1. Mg2 Ni1 Si1 [P63/mmc]: GGA-PBEsol E_form -0.20 eV per atom
2. Ga5 Rh4 Ru1 [C2/m]: r²SCAN E_form -0.69 eV per atom
3. Cu1 La1 P2 [I4/mmm]: r²SCAN volume 18.9 Å^3/atom
4. Cs2 Mn1 O4 Rb1 [P21/m]: r2SCAN+U volume 22.4 Å^3/atom
5. Gd6IrAu2 [P-62m]: r²SCAN G-modulus 16 GPa, E-modulus 43 GPa
6. SrHgHf2O6 [R32]: r²SCAN crystal density 9.21 g/cc, formation energy ΔEcp relative to the most competing phases 56 meV/atom, cohesive energy (E_coh) 6.19 eV per atom
7. F5 Li1 Na1 Sc1 [Cmc21]: r²SCAN net magnetic moment μ 0.00 μ_B/atom
8. F4 Mg1 Sn1 [C2]: r2SCAN+rVV10 volume 13.7 Å^3/atom